formula	space group	case	method	remark	result
magnesium lanthanum tantalum oxide Mg2LaTaO6	#148	(0001) plane strained biaxially by +2%	MACE-MPA-0 (machine-learned potential)	-	elastic strain energy 10.28 meV per atom; mean biaxial stress (tension positive) 6.088 GPa
Pb3SO6	-	ultrathin sheet	GLLB-SC	-	orientationally averaged effective hole mass (harmonic average) 1.394 m_0
intermetallic Fe3Co2Ni	#164	-	r²SCAN	doubtful: it includes the strain energy of another functional's geometry	formation energy per atom -0.12 eV/atom
InBNP	#160	-	LDA	-	Hill shear modulus 78.94 GPa; Hill-averaged Young's modulus 199.2 GPa; elastic stiffness c11 255.7 GPa; elastic stiffness c12 72.24 GPa; elastic stiffness c13 64.72 GPa